DFT results

We ran r²SCAN+rVV10 on La_Hf–V_O complex at the 180° (100) domain wall in orthorhombic Pca2_1 HfO2 (tetragonal distortion in phase across the boundary, polar layers not offset, net charge +1, pair at nonpolar parent coordinates (0, 0, 0) and (0.25, -0.25, 0.25), O site of coordination number 3, 51 Å² of boundary per pair) (remark: not checked against measurements; the defect changes its form as the wall passes; the defect's form is only metastable; uncorrected for its images' field, which can attract the wall) and found that its defect energy offset between the two domains, magnitude is 0.552 eV. We ran r²SCAN+rVV10 on an interstitial O at the 180° domain wall on (010) in polar orthorhombic (Pca21) HfO2 (with the tetragonal pattern kept and the polar layers in register, charge -2, defect at (0, 0, 0.5) of the non-polar parent's cell, one defect per 53 Å² of wall) (remark: not checked against measurements; the defect partly reverses its neighbours; the defect changes its form as the wall passes; uncorrected for its images' field, which can attract the wall) and found that its defect energy offset between the two domains, magnitude is 0.001 eV. We ran PBEsol on r²SCAN+rVV10 geometries on La in place of Hf paired with a vacancy of O at the head-to-tail 90° domain wall on (011) in polar orthorhombic (Pca21) Hf0.5Zr0.5O2 (a twin that exchanges b and c, by the operation (a,c,b), cations ordered in planes that alternate along a, charge +1, defect at (0, 0, 0) and (0.25, -0.25, -0.25) of the non-polar parent's cell, 3-fold O site, one defect per 75 Å² of wall) (remark: not checked against measurements; the periodic cell distorts the wall's potential step; uncorrected for its images' field, which can attract the wall) and found that its defect energy offset between the two domains, magnitude is 0.000 eV. We ran r²SCAN+rVV10 on Y in place of Hf paired with a vacancy of O at the 180° domain wall on (100) in polar orthorhombic (Pca21) HfO2 (with the tetragonal pattern kept and the polar layers in register, charge +1, defect at (0, 0, 0) and (0.25, -0.25, 0.25) of the non-polar parent's cell, 3-fold O site, one defect per 51 Å² of wall) (remark: not checked against measurements; the defect changes its form as the wall passes; uncorrected for its images' field, which can attract the wall) and found that its defect energy offset between the two domains, magnitude is 0.146 eV.